First-principles data

When tetragonal CrRhPtPd intermetallic (P4mm) is calculated with MACE-MPA-0 (machine-learned potential), the V/N is 14.4 A^3/atom.
We ran Stillinger-Weber (force field) on rhombohedral Cd8SeTe7 (R3m) and found that its G_VRH is 20.90 GPa, its VRH Young's modulus is 54.09 GPa, its elastic constant C11 is 73.87 GPa, its elastic constant C12 is 30.21 GPa, its elastic constant C13 is 27.42 GPa and its elastic constant C33 is 76.83 GPa.
When tetragonal barium platinum boride BaPt3B (P4mm) is calculated with TM, the mean density of states in a window of roughly ±0.2 eV centred on EF is 0.452 states/eV per atom.
We ran GGA-PBEsol on B19 WIr (Pmma) (+2.4% strain applied along the [001] axis) and found that its mean density of states in a window of roughly ±0.2 eV centred on EF is 0.666 states/eV per atom, its energy relative to the unstrained structure is 13.30 meV per atom and its uniaxial stress (+ tensile, − compressive) is 11.80 GPa.
When YSeCl (Pmmn) is calculated with rev-vdW-DF2, the V/N is 28.5 A^3/atom.
We ran HSE06+BSE on monoclinic Ge2H6Zn (P2_1/c) and found that its refractive index at λ = 589 nm from the Bethe–Salpeter equation is 2.583.
We ran HISS on orthorhombic SiH3BrClF (Pnma) and found that its theoretical band gap Eg is 4.47 eV.
When tetragonal yttrium nickel oxide YNiO2 (P4/mmm) (keeping the LaNiO2 lattice) is calculated with LDA (remark: doubtful), the magnetic moment is 0.00 μB per atom.
We ran SevenNet-0 (machine-learned potential) on Sc2Re2BC2 (P1) and found that its G_VRH is 44.61 GPa, its VRH Young's modulus is 122.5 GPa, its Poisson's ratio (Hill) is 0.373, its isotropic aggregate VP is 4.965 km/s, its S-wave velocity of the polycrystalline material is 2.231 km/s and its θD^el is 317.3 K.
When L12 Fe3Ge (spin-parallel state) is calculated with SCAN+rVV10, the theoretical band gap Eg is 0.00 eV.
We ran GGA-PBEsol on Ca2Fe2Ga2C (C2/m) and found that its D_calc is 4.897 g/cc, its mean nearest-neighbour (NN) spacing is 2.177 Å, its unit-cell edge length a is 10.72 Å, its unit-cell edge length b is 4.001 Å, its c-axis lattice parameter is 7.099 Å and its mean distance d_avg of the 3 nearest atoms from the Ga site is 2.361 Å.
When PdPtMnTe6 (P312) is calculated with PBEsol+SOC, the magnetic moment is 0.30 μB per atom.